First-principles data

HSE gives AuSbSe (Pca21) a computed VBM–CBM gap of 0.61 eV.